gas-phase formation of Nb(CH₃O)₂F₃ and HF from Nb(CH₃O)F₄ and CH₃OH by protonolysis / PBE0-D3(BJ)//ωB97X-D3(BJ) (remark: the same calculation in ωB97M-V missed its lab check on transition metals' reaction enthalpies) / enthalpy change of the reaction at 298 K: 13.9 kJ/mol
(111) face of silicon capped with hydrogen atoms, reaction GeCl4(g) + H* → GeCl3* + HCl(g) (exchange with a surface group; the two bonds swap partners) at a surface Si atom, 1.15 nm² supercell / transition-state theory on HSE06-D3(BJ)//r2SCAN+rVV10 with a ωB97M-V cluster correction (remark: not checked against measurements) / log10[k(800 °C)/s⁻¹], starting from the adsorbed state: 1.8 / log10[k(1000 °C)/s⁻¹], starting from the adsorbed state: 3.7
β-Si₃N₄(0001) with surface densities of 6.0 nm⁻² for NH₂ and 6.0 nm⁻² for NH, band of the wag of NH2 bonded to Hf and N (mixed with the N-N stretch of NH2 bonded to Hf and N; one mode per cell) at the reacting site after the step N-HfCl3* + N2H4 → N-HfCl2(NHNH2)* + HCl (earlier: HfCl4 binds at N-H and loses Cl as HCl), 1.5 nm² surface cell / r2SCAN+rVV10 (remark: the product may have lower forms) / relative contribution of the named vibration to the band: 48 %
clean Ir(111), ordered monolayer of the alcohol C12H26O (R-OH → RO* + ½ H2, R = dodecyl) / rev-vdW-DF2 (remark: this kind of calculation missed its lab check) / surface coverage that minimizes the energy per molecule (out of 3.93, 4.49 and 5.24): 3.93 molecules/nm²
an O vacancy near the interface of amorphous Al2O3 on monolayer MoS2, 3.7 Å into the amorphous Al2O3 from interface 1, total charge 0, reaction: the O vacancy + H2 → 2 H on its cations / HISS (remark: one path at one site in one model; an end point may not be fully relaxed; may include a change elsewhere in the stack; not checked against measurements) / energy of the reaction-path end point relative to the neutral site and H₂ at infinite separation: -0.35 eV
bare α-Al2O3(1-102), etch step (*F)2(*O)(*OH)2AlF → the surface without it + AlF3(g) (AlF3 leaving; once the site has reacted with 3 HF), 1.22 nm² cell / r2SCAN+rVV10 (remark: not checked against measurements; it's only for a move to another site; the saddle may be that of another motion) / kinetic barrier: 1.95 eV / reverse barrier height (from an intermediate state): 2.23 eV
cubic ruthenium monosilicide (space group Pm3̄m, cubic), stretched equally in all directions within (110), thickness unconstrained / RPBE (remark: past the first instability in r2SCAN) / average in-plane true stress at 6% biaxial strain: 16.9 GPa / average in-plane true stress at 8% biaxial strain: 19.7 GPa / average in-plane true stress at 10% biaxial strain: 21.4 GPa / average in-plane true stress at 12% biaxial strain: 22.0 GPa / average in-plane true stress at 14% biaxial strain: 21.3 GPa
As3≡Ga• dangling bond near the HfO₂/GaAs(110) interface, 1.0 Å into the GaAs from interface 2, the lower (110) face of GaAs against HfO2, total charge 0, reaction: Ga• + NH3 → Ga-NH2 + H / r2SCAN meta-GGA (remark: one path at one site in one model; the released atom ends up bonded, not free; only H's modes are counted; not checked against measurements) / ZPE correction to the forward barrier (H): -0.200 eV / zero-point energy contribution to the forward reaction barrier for deuterium: -0.142 eV / ΔZPE of the reverse barrier with hydrogen: -0.066 eV / change in reverse barrier height due to zero-point energy, D case: -0.047 eV / zero-point energy correction to the reaction energy, with hydrogen: -0.134 eV / zero-point energy correction to the reaction energy, with deuterium: -0.095 eV
gaseous PH2(NHMe), name: (methylamino)phosphine / G0W0@ωB97X-D3(BJ)//ωB97X-D3(BJ) (remark: not checked against measurements) / ionisation energy of occupied level 8, counted from the highest, degenerate levels grouped: 20.1 eV / ionisation energy of occupied level 9, counted from the highest, degenerate levels grouped: 22.5 eV / ionisation energy of occupied level 10, counted from the highest, degenerate levels grouped: 28.0 eV
tetragonal dititanium nitride (space group P4₂/mnm, tetragonal), vacancy-mediated Ca diffusion, Ti-site substitutional–vacancy pair, vacancy also on the Ti site / PBEsol on r2SCAN geometries (remark: not checked against measurements) / impurity–vacancy binding energy (positive if attractive): 0.35 eV
H loss from SiH₃CH₃* to give SiH₂CH₃* and H* on the Si-terminated (101̄2) facet of NbSi₂ already carrying 9.1 Cl adatoms per nm², supercell area of 1.53 nm² / harmonic transition-state theory on r2SCAN+rVV10//rev-vdW-DF2 (remark: the same calculation in rev-vdW-DF2 missed its lab check on clean surfaces' barriers; the surface itself rearranges; an adsorbed state may be short-lived; the layer has a lower arrangement that the search missed; the layer rearranges into a higher form than its reference, and a lower one may exist; the search may have missed a lower arrangement of the layer; may include a further rebuilding of the surface; the barrier may be far too high, as the top wasn't joined to the reactant; getting through the layer probably has a higher barrier; no saddle, as the path falls straight to the products) / log10 of the forward rate constant in s⁻¹ at 200 °C: 5.9 / log10 of the forward rate constant in s⁻¹ at 300 °C: 6.7 / log10 of the forward rate constant in s⁻¹ at 400 °C: 7.3
silanol-terminated SiO₂(101) in the α-cristobalite structure, αOH = 4.9 OH/nm² (single silanols only), reaction O-InEt2* + O3 → O-InEt(OOOEt)* (oxidant's insertion; following O-H* + InEt3 → O-InEt2* + C2H6; the grafted In is bonded to one O and one OH of the surface), 1.63 nm² supercell / r2SCAN+rVV10 (remark: an electron probably moves on adsorption; its electronic state is in doubt; the surface has already gained unpaired spins) / change in activation energy on including ZPE, with the adsorbed state as the initial state: 0.00 eV
Al substituting for W at the (112)[1-10] symmetric tilt grain boundary in C11b WSi2, substituting on the most open W site, one solute atom per 0.82 nm² / r2SCAN meta-GGA (remark: not checked against measurements) / segregation energy relative to a substitutional site in bulk WSi₂ (negative = favorable segregation): -1.36 eV
baddeleyite (zirconia), Se incorporated on the O sublattice, 3-coordinate O site, mean O–Zr bond length 2.09 Å, spin-only moments 0 μB (charge 0) and 1 μB (charge -1) / HISS (remark: from an extrapolated curve; such values missed their lab check) / E(q = -1, Req of q = 0) − E(q = -1, Req of q = -1): 0.73 eV / electron–phonon coupling strength (Huang–Rhys factor) in charge state -1, from the geometry of charge state 0: 15
non-crystalline In–Ga–Zn oxide with [In]:[Ga]:[Zn] = 5:1:3, H atom (neighbours In at 1.77 Å (which has 4 O), In at 2.00 Å (5 O); nearest O at 2.24 and 2.40 Å) at interstitial H (charge -1; as H on metal; nearest metals In at 1.8 Å, In at 2.0 Å, Zn at 2.5 Å, Zn at 2.7 Å and In at 2.9 Å) / LAK on r2SCAN geometries (remark: such values missed their lab check, which had only other elements; a learned potential made the glass; usually not the lowest form at this charge) / electric quadrupole coupling constant C_Q of the ²H nucleus: 0.058 MHz / EFG asymmetry parameter η: 0.30
Ge(110):H (1 H per top Ge), etch step (*Ge)(*GeH)GeBr2 → the surface without it + GeBr2(g) (GeBr2 leaving; once the site has reacted with 1 HBr), cell area 1.36 nm² / HSE06-D3(BJ)//r2SCAN+rVV10 (remark: not checked against measurements) / reaction energy to the adsorbed final state, before desorption: 0.21 eV
exit-channel complex of the gas-phase Pt(CH₃)₂F₄ + Al(CH₃)₃ → Pt(CH₃)₃F₃ + Al(CH₃)₂F ligand exchange, singlet state / PBE0-D3(BJ)//ωB97X-D3(BJ) (remark: not checked against measurements) / enthalpy minus the summed enthalpies of the isolated reactants, all at 298 K: -378.4 kJ/mol
aqueous-phase scission of the silicon–germanium bond in Si(GeH₃)(OH)₂-GeH₃ (a molecular model for SiGe) by HF, extra explicit waters: 6, etchant: 1 M, mechanism: associative / ωB97M-V/SMD//B3LYP-D4 (remark: this method missed its lab check) / G(reactant complex) − G(separated reactants) at 25 °C: 17.0 kJ/mol / ΔG‡(TS1) vs. separated reactants (Si–F formation, 25 °C): 54.5 kJ/mol / Gibbs free energy of the first intermediate (adduct) relative to the separated reactants at 25 °C: 40.4 kJ/mol / ΔG of TS2 vs. separated reactants (Si–Ge cleavage, 25 °C): 45.7 kJ/mol / G(INT2) − G(separated reactants) at 25 °C (bond broken, new group on the center): 28.6 kJ/mol / G_rel of the 3rd TS (H transfer, T = 25 °C, zero at separated reactants): 36.8 kJ/mol
trigonal ditungsten carbide (space group P3̄1m, trigonal), Cl in an interstitial position, energetically preferred site, Cl with 8 C and 6 W neighbors, referenced to Cl₂ gas / RPBE on rescaled r2SCAN geometries (remark: not checked against measurements) / solution energy without ZPE correction: 5.79 eV / heat of solution with the ZPE correction calculated in r2SCAN: 5.82 eV
a shorted capacitor of polar (Pca21) Hf0.5Zr0.5O2 (001) between Mo(110) electrodes, 8 cation planes thick, ordered alloy, bcc Mo strained to fit the film, single domain, polarization counted from cubic fluorite, with Ge in place of all the outermost cations at its top interface, polarized toward the top interface / PBEsol on r2SCAN+rVV10 geometries (remark: not checked against measurements; an interface reacted) / through-thickness electric field in the film (positive along P, negative against it): -2.3 MV/cm
NiCl₂* + Si* → NiCl* + SiCl* on Si-terminated NiSi₂(111) with a Si precoverage of 15.6 per nm², supercell area of 1.15 nm² / harmonic transition-state theory on RPBE//rev-vdW-DF2 (remark: an adsorbed state may be short-lived; it may split as it lands; the surface itself rearranges; a lower path, on which other bonds change too, may exist; the path may rise further; only an estimate, as no saddle converged) / log10 of the forward rate constant in site⁻¹ s⁻¹ at 200 °C and unit coverages: 6.9 / log10 of the forward rate constant in site⁻¹ s⁻¹ at 300 °C and unit coverages: 7.9 / log10 of the forward rate constant in site⁻¹ s⁻¹ at 400 °C and unit coverages: 8.6
Cl_i defect in amorphous In-Ga-Zn oxide, cation ratio In:Ga:Zn = 1:2:1, where the charge -1 state is a chloride ion with Cl bound to one Zn at 2.30 Å and one In at 2.82 Å, Fermi energy at the conduction band edge, relative to half a Cl₂ molecule / HSE06 hybrid DFT (remark: a learned potential made the glass; not checked against measurements; one site in one model) / defect formation energy, q = -1: -0.07 eV
Al3Sc (space group Pm-3m), L12 structure, under a constant hydrostatic pressure of 8 GPa, in shear on (111) along [11-2], other stresses relaxed, stress and strain counted from the hydrostatic state / r2SCAN meta-GGA / relative volume change at 19.5% shear strain: 1.7 % / relative volume change at 21% shear strain: 1.9 % / relative volume change at 21.9% shear strain: 2.0 % / relative volume change at 22.8% shear strain: 2.1 % / relative volume change at 24.5% shear strain: 2.2 %
non-crystalline In–Ga–Zn oxide with [In]:[Ga]:[Zn] = 1:3:2, O atom (bonded to 2 In, 1 Ga and 1 Zn; to 2 In and 1 Ga without the defect; 3.67 Å from the defect) at an O vacancy (charge 0; the missing O was bonded to 1 In, 1 Ga and 2 Zn; nearest metals In at 1.5 Å, Zn at 1.8 Å, Ga at 2.0 Å, Zn at 2.5 Å and Ga at 3.6 Å) / HSE06 on r2SCAN geometries (remark: such values missed their lab check; a learned potential made the glass) / ¹⁷O quadrupole coupling constant (C_Q): 4.05 MHz
free-standing (111) slab of monoclinic (P21/c) ZrO₂ with 6 cation layers, unpassivated, 49 Å² cell containing 2 Gd_Zr and 1 oxygen vacancy, dopants in the second cation layer from the surface / PBEsol on r2SCAN+rVV10 geometries (remark: the same calculation in r2SCAN+rVV10 missed its lab check) / dopant segregation energy relative to the middle of the slab (negative = favorable): -0.556 eV per Gd
HF/GeO₂(110) (rutile, 1.9 molecules nm⁻² adsorbed on the clean surface), 1.07 nm² supercell / r2SCAN+rVV10 (remark: sensitive to the slab's thickness) / shift of the vacuum level from the unmodified surface, relative to the potential deep in the slab: -0.23 eV
pristine anatase TiO₂(001) after O-to-S substitution at 7.0 sites per nm², 1.28 nm² supercell / r2SCAN+rVV10 (remark: the starting surface has a lower form) / Q_Bader (mean, before modification) of surface Ti that ends up bonded to 2 added S: 2.29 e / mean atoms-in-molecules (AIM) Bader charge after the modification for surface Ti having 2 added S in its coordination shell: 2.09 e / avg. Ti-O back bond length, surface before modification, intact bonds, surface Ti with 2 added S: 1.932 Å / post-modification average Ti–O back-bond distance (unbroken bonds) at surface Ti sites with 2 added S: 1.943 Å
the gas-phase ion-pair formation e⁻ + Ge(allyl)Me3 → GeMe3⁺ + allyl⁻ + e⁻ / CCSD(T)//ωB97X-D3(BJ) (remark: not checked against measurements) / thermochemical threshold Eth(0 K): 8.73 eV
bare WC(0001), ending in W, ordered monolayer of the thiol C6H6S (R-SH → RS* + ½ H2, R = phenyl), molecules packed at 4.55 per nm², 2 to a cell / optB88-vdW on rev-vdW-DF2 geometries (remark: not checked against measurements; noisy by about 0.05 eV) / bare-surface work function Φ0: 5.10 eV
CH₃ adsorbed on Si-terminated IrSi(011) (axes b < a < c) precovered with 12.7 Si per nm², supercell area of 1.57 nm² / r2SCAN+rVV10//rev-vdW-DF2 (remark: the same calculation in rev-vdW-DF2 missed its lab check on clean surfaces) / adsorption energy E_ads (negative = bound): -2.78 eV / adsorption energy difference from the bare surface (positive if weaker): -0.07 eV
an extra Rh atom in amorphous LaAlO3, charge +1, mean over cells / r2SCAN+rVV10 on r2SCAN geometries (remark: not checked against measurements; a learned potential made the glass) / barrier to diffuse 10 Å from its lowest-energy site: 2.82 eV
excess argon atom in a-MoN, mean of the supercells, without zero-point correction / r2SCAN meta-GGA (remark: not checked against measurements; the glass itself settled at a site, which makes this unsure; a saddle's energy may be too low, if the glass itself settled; a most stable site has a host atom moved to another place, and a lower one may have been missed; leaves out a cell with no converged saddle; for H in metallic glasses such barriers are mostly above the measured ones; a learned potential made the glass) / diffusion activation energy: 5.06 eV